Computed values

Compound  Symmetry  System  Method  Remark  Result
β-Si3N4(0001) (OH: 6.0 nm⁻², NH: 6.0 nm⁻²)  -  band of the symmetric Hf-Cl stretch of Cl bonded to Hf (one mode per cell) at the reacting site after the step O-H* + HfCl4 → O-HfCl3* + HCl, cell covering 1.5 square nanometres  r2SCAN+rVV10  such values missed their lab check in r2SCAN+rVV10; the product may have lower forms; less sure, as it couples to atoms that were held  harmonic vibrational frequency 373 cm⁻¹
α-cristobalite SiO2(101) with a single-silanol density of 4.9 nm⁻²  -  band of the Si-O stretch of OH bonded to Si and Y (one mode per cell) at the reacting site after the step Y-O-H* + HfCl4 → Y-O-HfCl3* + HCl (earlier: YCp3 binds at O-H and loses Cp as CpH, then H2O replaces the grafted group's Cp with OH, releasing CpH (twice)), cell covering 1.6 square nanometres  r2SCAN+rVV10  such values missed their lab check in r2SCAN+rVV10; one OH had gained or lost an atom beforehand, which the equation doesn't show; the product may have lower forms  harmonic vibrational frequency 895 cm⁻¹; harmonic vibrational frequency upon H-to-D isotopic substitution 890 cm⁻¹
4H-SiC(0001), with one OH on each top Si atom  -  gain peak (mostly the O-H stretch of weakly hydrogen-bonded OH bonded to Si) in the infrared difference spectrum (after less before, reacting groups only, field normal to the surface, 20 cm-1 line width) of the step O-H* + MoO2Cl2 → O-MoO2Cl* + HCl, 1.0 nm² cell  r2SCAN+rVV10  an idealized termination; the product may have lower forms  harmonic vibrational frequency 3697 cm⁻¹
clean GaAs(110)  -  band of the antisymmetric C-H stretch of CH3 bonded to N (the lower in wavenumber of 2 such; 2 modes per cell) at the reacting site after the step SiMe3(NMe2) → SiMe3* + NMe2*, cell covering 1.4 square nanometres  DFT (PBEsol)  the product may have lower forms  harmonic vibrational frequency (intensity-weighted average) 2874 cm⁻¹
Ru(0001) with 0.25 ML of O in hcp hollows, (2×2)  -  band of the C-H stretch of CH2 bonded to C and Ru (the lower in wavenumber of 2 such; one mode per cell) at the reacting site after the step Pt(MeCp)Me3 → C9H15Pt* + H* (Pt(MeCp)Me3 dissociates at a C-H bond of the ring's methyl), cell covering 1.0 square nanometres  r2SCAN+rVV10  such values missed their lab check in r2SCAN+rVV10; the product may have lower forms  harmonic vibrational frequency 2972 cm⁻¹; anharmonic vibrational frequency in the Morse approximation 2837 cm⁻¹; harmonic vibrational frequency upon H-to-D isotopic substitution 2166 cm⁻¹
zinc-blende InP  F-43m  O on P's site next to P on In's site, charge +3, C3v symmetry, local vibrational mode: the highest of 5 found about its light atoms, mainly a stretch of P-O  RPBE at r2SCAN's lattice  -  harmonic frequency calculated in the 64-atom host supercell with one k-point 1023 cm⁻¹
clean Mo(110) surface  -  band of the rock of CH3 bonded to C (mixed with the C-C stretch of CH3 bonded to C; the highest in wavenumber of 8 such; 2 modes per cell) at the reacting site after the step SiH3(NiPr2) → SiH3* + NiPr2*, cell covering 1.1 square nanometres  r2SCAN+rVV10  such values missed their lab check in r2SCAN+rVV10; the product may have lower forms  harmonic vibrational frequency (intensity-weighted average) 1182 cm⁻¹; harmonic vibrational frequency upon H-to-D isotopic substitution 1047 cm⁻¹
hydroxylated MgO(111), with 13.1 bridging OH per nm²  -  band of the O-H stretch of OH bonded to three Mg (9 modes per cell) at the reacting site before the step O-H* + Hf(NMe2)4 → O-Hf(NMe2)3* + HNMe2, 0.9 nm² cell  DFT (PBEsol)  such values missed their lab check in r2SCAN+rVV10  harmonic vibrational frequency (intensity-weighted average) 3823 cm⁻¹
bare AlN(10-10)  -  band of the C-H stretch of CH3 bonded to N (the highest in wavenumber of 6 such; one mode per cell) at the reacting site after the step Hf(NMe2)4 → Hf(NMe2)3* + NMe2*, 0.9 nm² cell  DFT (PBEsol)  the product may have lower forms  harmonic vibrational frequency 3112 cm⁻¹
hydroxylated m-HfO2(-111) with 2.3 terminal and 2.3 bridging OH groups per nm²  -  band of the bend of OH bonded to two Hf (mixed with the antisymmetric Mo-O stretch of O bonded to Hf and Mo; the 3rd highest in wavenumber of 4 such; one mode per cell) at the reacting site before the step O-H* + O-MoO2Cl* → (O)2MoO2* + HCl (earlier: MoO2Cl2 binds at O-H and loses Cl as HCl), cell covering 1.3 square nanometres  r2SCAN+rVV10  such values missed their lab check in r2SCAN+rVV10; other bonds also changed, which the equation doesn't show  harmonic vibrational frequency 843 cm⁻¹; harmonic vibrational frequency upon H-to-D isotopic substitution 617 cm⁻¹
hydroxylated monoclinic ZrO2(-111), with 4.5 bridging OH per nm²  -  band of the bend of OH bonded to two Zr (the lower in wavenumber of 2 such; one mode per cell) at the reacting site before the step O-H* + O-HfCl3* → (O)2HfCl2* + HCl (earlier: HfCl4 binds at O-H and loses Cl as HCl), 1.3 nm² cell  r2SCAN+rVV10  such values missed their lab check in r2SCAN+rVV10  harmonic vibrational frequency 713 cm⁻¹; harmonic vibrational frequency upon H-to-D isotopic substitution 523 cm⁻¹
H-terminated Si(100)-(2×1) (one H per dimer atom)  -  band of the wag of H bonded to Ru and Si (one mode per cell) at the reacting site after the step Si-H* + Ru(EtCp)(dmpd) → Si-Ru(EtCp)* + Hdmpd (dmpd = 2,4-dimethylpentadienyl), cell covering 1.2 square nanometres  r2SCAN+rVV10  the product may have lower forms  harmonic vibrational frequency 547 cm⁻¹; harmonic vibrational frequency upon H-to-D isotopic substitution 434 cm⁻¹